Simulation summary

compound, symmetry, system, functional, result, lab value
trigonal ZrW2N4, #162, -, r2SCAN, modulus of rigidity (G) 164 GPa; Young's modulus 407 GPa, -
tetragonal Al2S3, -, -, r2SCANh, mass per unit volume 2.69 g/cm³, "Al2S3 (β, P63mc): density = 2.47 g/cm³"
TiNbCN, R3m, -, r2SCAN, E_f -1.22 eV per atom, -
Fe5O6, P-1, -, r2SCAN+U, mass per unit volume 5.29 g/cm³; decomposition energy (negative if stable) 76 meV per atom, -
tetragonal NdBiTe(111) slab, #129, -, r2SCAN+rVV10, E_surf 0.67 J/m², -
hexagonal MgTcGaAl3, #182, -, r2SCAN, cohesive energy Ec 3.74 eV per atom; total DOS at the Fermi energy 0.269 per eV per atom, -
triclinic Ba(IO3)2·H2O, #2, -, r2SCAN, optical dielectric constant calculated with r2SCAN 3.32, -
rhombohedral Bi3SbS6, #166, -, r2SCAN+rVV10, mass per unit volume 6.07 g/cm³; decomposition energy (negative if stable) 43 meV per atom; cohesive energy Ec 3.27 eV per atom, -
orthorhombic NaLiC12, #47, spin-orbit: if heavy, anisotropic Eliashberg theory in r2SCAN, "anisotropic Eliashberg Tc with the r2SCAN functional (incl. SOC correction, if any) 2.5 K", -
TiSn4S6, Cc, -, DD-RSH-CAM with spin-orbit coupling, "calculated DD-RSH-CAM direct–fundamental gap difference Eg,dir − Eg 0.03 eV", -
hexagonal NaW3Te3, #176, -, r2SCAN+rVV10, average volume per atom 24.6 Å³ per atom, -
Li7Nb7WO24, R3, -, r2SCANh, total magnetic moment per atom 0.00 Bohr magnetons per atom, -
rhombohedral MgTi3N4, #166, -, r2SCAN, spectral width of the transparent region above the lowest plasmon frequency 0.00 eV; hyperbolic bandwidth 0.40 eV; chroma C* 15; L* 50; a* value 14; b* -5, -
BeB2O4, Pna21, -, r2SCAN, "r2SCAN phonon thermal conductivity in the a direction at room temperature from Boltzmann transport theory 81.30 W/m·K; lattice contribution to the thermal conductivity along b at room temperature (Boltzmann transport, r2SCAN meta-GGA) 135.88 W/m·K; phonon thermal conductivity along the c axis at room temperature from r2SCAN Boltzmann transport calculations 99.21 W/m·K; phonon mean-free-path at a normalised accumulated thermal conductivity of 0.5 at room temperature (Peierls–Boltzmann equation, r²SCAN) 192.3 nm; average lattice thermal conductivity κL at room temperature without isotope scattering (Boltzmann transport equation, r2SCAN) 107.96 W/m·K; r2SCAN BTE 4ph share of heat-carrying phonon scattering at room temperature 1.3 %", -
orthorhombic LaBi2, #64, -, r2SCAN, B0 51 GPa, -
cubic Zn4Be3Si3O13, #218, -, r2SCAN, mass per unit volume 3.88 g/cm³; decomposition energy (negative if stable) 20 meV per atom; cohesive energy Ec 5.50 eV per atom, -
monoclinic Nb3Mo2TcAl2, #5, -, r2SCAN, modulus of rigidity (G) 105 GPa; Young's modulus 269 GPa, -
monoclinic Sc5TiB8O2(11-3) slab, #10, -, r2SCAN, workfunction 3.39 eV, -
Zn2Pt3O8, C2/m, -, r2SCAN, mass per unit volume 9.32 g/cm³; cohesive energy Ec 4.20 eV per atom, -
tetragonal Sr5Bi2O2, #123, -, r2SCAN+rVV10, modulus of rigidity (G) 28 GPa; Young's modulus 70 GPa, -
hexagonal Ni3Ge(0001) slab, #194, non-spin-polarized, r2SCAN, workfunction 4.98 eV, -
KAg2As, I41/amd, -, HSE06+D3, average volume per atom 30.7 Å³ per atom, -
monoclinic Ba2La2Nd2Mg3HfTa2O18, #14, -, r2SCAN, E_f -3.44 eV per atom, -
cubic TiTaTc2, #225, spin-orbit: if heavy, "the Boltzmann equation for a metal (r2SCAN, scaled by Ziman's formula, with PBEsol's spin-orbit correction)", Ziman resistivity ρe-ph at T = 77 K 1.06 μΩ-cm, -